Calculated properties

Formula & Symmetry & System & Method & Remark & Result \\
\hline
InAu$_2$Sc & P4/mmm & - & r2SCAN meta-GGA & - & V$_{zz}$(Au) -7.28 ×10²¹ V/m²; η of the EFG at Au 0.00 \\
BaGe$_2$P$_2$ & P4$_2$mc & - & HSE06 + spin-orbit coupling & - & a-axis Seebeck coefficient α$_a$ (undoped, T = 600 K) -170 μV K⁻¹ \\
WS2 & P-6m2 & - & r2SCAN + spin-orbit coupling & The undoped crystal's own electrons and holes change the coefficient by 10 μV/K or more up to 10¹⁸ per cm³ at 900 K, and the second set's often at heavier doping and lower temperature too. Those values hang on the gap, and on giving electrons and holes the same relaxation time. r2SCAN usually makes a gap too narrow. HSE06 gives these bands a gap of 1.59 eV & a-axis Seebeck coefficient α$_a$ (undoped, T = 600 K) -169 μV K⁻¹; intrinsic S$_{cc}$(600 K) -267 μV K⁻¹; intrinsic S$_{cc}$(900 K) -161 μV K⁻¹ \\
AuPd$_2$Ba$_4$ & I$\bar{4}$2d & - & r2SCAN meta-GGA & - & V$_{zz}$(Au) -12.7 ×10²¹ V/m²; η of the EFG at Au 0.00; abs(C$_Q$) for Au 167 MHz; max. NQR freq. (Au) 83.7 MHz \\
ZnGeAs$_2$ (zinc germanium arsenide) & P$\bar{4}$m2 & holes & HSE06 + spin-orbit coupling & - & thermopower S with 1e+18 carriers/cm³ at 600 K -69 μV K⁻¹; thermopower S with 1e+19 carriers/cm³ at 600 K 127 μV K⁻¹; thermopower S with 1e+20 carriers/cm³ at 600 K 165 μV K⁻¹; thermopower S with 1e+21 carriers/cm³ at 600 K 68 μV K⁻¹ \\
BaNb$_2$O$_6$ (barium metaniobate) & Pbam & Nb vacancy, in the growth limit that most favours this defect & r2SCAN with HSE06 band edges & - & ΔE$_f$(q = -4) with the Fermi energy at the VBM 13.90 eV; ΔE$_f$(q = -5) with the Fermi energy at the VBM 15.35 eV \\
cubic PbTe (100) grown on tetragonal AlInAs$_2$ (100) [zincblende (110)] & - & - & r2SCAN+rVV10 with HSE06 band edges & this method missed its lab check & barrier height for holes going from PbTe to AlInAs$_2$ 0.11 eV; barrier height for electrons going from AlInAs$_2$ to PbTe -1.09 eV \\
Ga$_3$IrRhNiTi$_3$ & P$\bar{6}$ & 193Ir Mössbauer spectrum & r2SCAN meta-GGA & - & quadrupole splitting ΔE$_Q$ of Ir 3.80 mm/s; V$_{zz}$(Ir) 24.6 ×10²¹ V/m²; η of the EFG at Ir 0.00 \\
SnAg$_2$F$_6$ & P4$_2$/mnm & - & r2SCAN + spin-orbit coupling & The undoped crystal's own electrons and holes change the coefficient by 10 μV/K or more up to 10¹⁸ per cm³ at 900 K, and the second set's often at heavier doping and lower temperature too. Those values hang on the gap, and on giving electrons and holes the same relaxation time. r2SCAN usually makes a gap too narrow. HSE06 gives these bands a gap of 3.17 eV; The holes are so heavy that they may hop rather than move in bands, which the calculation assumes & intrinsic Seebeck coefficient at 900 K -855 μV K⁻¹ \\
ZnCaSrP$_2$ & Cmc2$_1$ & - & HSE06 + spin-orbit coupling & - & intrinsic Seebeck coefficient at 900 K 19 μV K⁻¹ \\
Bi$_5$SnY$_8$ & I$\bar{4}$ & - & r2SCAN meta-GGA & - & Curie point temperature 459 K \\
Al$_2$AuPt & P4mm & 197Au Mössbauer spectrum & r2SCAN meta-GGA & - & quadrupole splitting ΔE$_Q$ of Au -1.89 mm/s; V$_{zz}$(Au) -17.8 ×10²¹ V/m²; η of the EFG at Au 0.00 \\
Sc4NiIr2 & R-3m & - & r2SCAN meta-GGA & - & abs(C$_Q$) for Ir 23.7 MHz; max. NQR freq. (Ir) 11.9 MHz \\
Ir$_2$Ca$_2$Ge$_2$C & C2/m & 193Ir Mössbauer spectrum & r2SCAN meta-GGA & - & quadrupole splitting ΔE$_Q$ of Ir -1.13 mm/s; V$_{zz}$(Ir) -6.64 ×10²¹ V/m²; η of the EFG at Ir 0.80 \\
Hg$_3$Cu$_6$Sb$_4$S$_{12}$ & R3 & - & r2SCAN meta-GGA & - & V$_{zz}$(Hg) 9.07 ×10²¹ V/m²; η of the EFG at Hg 0.52; abs(C$_Q$) for Hg 84.9 MHz; max. NQR freq. (Hg) 44.3 MHz \\
Ga$_3$PtLa$_3$ & C2/m & - & r2SCAN meta-GGA & - & V$_{zz}$(Pt) 19.0 ×10²¹ V/m²; η of the EFG at Pt 0.30 \\
Zr$_6$CoCl$_{15}$ & Im$\bar{3}$m & T/K = 600 & r2SCAN meta-GGA & - & upper cut-off frequency enclosing 50% of the integrated spectral thermal conductivity κ(ω) 28 cm-1; upper cut-off frequency enclosing 90% of the integrated spectral thermal conductivity κ(ω) 160 cm-1 \\
CoEu$_2$BaO$_5$ & Immm & - & r2SCAN+U & - & R(450 nm) 12 %; R(550 nm) 12 %; R(633 nm) 12 %; R(650 nm) 11 % \\
Fe5O8 & C2/m & - & r2SCAN meta-GGA & - & magnetisation μ$_{0M}$ 0.17 T \\
RuFeBaAs$_2$ & I$\bar{4}$m2 & - & r2SCAN + spin-orbit coupling & - & magnetocrystalline anisotropy K 0.38 MJ/m³; magnetocrystalline anisotropy energy 0.25 meV per magnetic atom \\
Fe$_3$As$_2$O$_{16}$ & P$\bar{1}$ & - & r2SCAN+U & - & C11 105 GPa; C12 25.1 GPa; C13 32.4 GPa; C22 55.2 GPa; C23 31.8 GPa; C33 79.5 GPa \\
IrBa$_3$TlO$_6$ & R$\bar{3}$c & - & r2SCAN shifted to the HSE06 gap & - & direct-transition absorption coefficient α(589 nm) 26 per μm \\
Bi$_3$Mn$_4$O$_{12}$(NO$_3$) (bismuth manganese oxynitrate) & P312 & - & r2SCAN+U+rVV10 & - & 298 K rms displacement ⟨u_c²⟩^(1/2) of oxygen atoms 0.137 Å; rms thermal displacement of O atoms normal to the c axis at 298 K 0.095 Å \\
WLu$_2$O$_6$ & P2/c & W antisite on the Lu site, Wyckoff site 4g, x = 0.3, y = 0.32, z = 0.92, growth conditions minimizing the defect's E$_{form}$ & r2SCAN with HSE06 band edges & further charges may be stable & ΔE$_f$(q = +3) with the Fermi energy at the VBM -9.17 eV; ΔE$_f$(q = +2) with the Fermi energy at the VBM -5.83 eV; ΔE$_f$(q = +1) with the Fermi energy at the VBM -2.40 eV; ΔE$_f$(q = 0) with the Fermi energy at the VBM 1.65 eV \\
HfTiO4 & P-1 & Nb on Hf's site, in the growth that favours it most & r2SCAN with HSE06 band edges & - & formation energy (E$_F$ = E$_g$/2) -0.90 eV \\
InVF3 & C2/m & - & r2SCAN + spin-orbit coupling & - & V orbital magnetic moment (spin quantization axis along [0.37 0 1]) -0.025 Bohr magnetons \\
Ac2AuP2O & C2/m & - & r2SCAN meta-GGA & - & V$_{zz}$(Au) 55.3 ×10²¹ V/m²; η of the EFG at Au 0.45; abs(C$_Q$) for Au 732 MHz; max. NQR freq. (Au) 378 MHz; η of the EFG at O 0.04 \\
ZnSnAs$_2$ (zinc tin arsenide) & P$\bar{4}$m2 & - & r2SCAN+rVV10 & - & root-mean-square displacement of Zn along one axis at 298 K 0.117 Å; root-mean-square displacement of Sn along one axis at 298 K 0.101 Å; root-mean-square displacement of As along one axis at 298 K 0.101 Å \\
GaN/Al$_{0.8}$La$_{0.2}$O$_{1.5}$ interface & - & - & r2SCAN meta-GGA & a learned potential made the glass & gate insulator density ρ$_{ins}$ 3.713 g/cm3; ε$_{inf}$ (insulator) 2.930 \\
Li3Co2Fe2O8 & P-1 & - & r2SCAN+U & - & energy above hull (E$_{hull}$) 65 meV per atom; mass per unit volume 4.59 g/cm3 \\
Sn$_2$LaBa & Cmcm & 119Sn Mössbauer spectrum & r2SCAN meta-GGA & - & V$_{zz}$(Sn) -16.7 ×10²¹ V/m² \\
Al$_5$Fe$_2$Ti & I4/mmm & - & r2SCAN + spin-orbit coupling & - & Fe orbital moment for magnetization along the c axis 0.059 Bohr magnetons; orbital moment of Fe for a-axis magnetisation 0.063 Bohr magnetons \\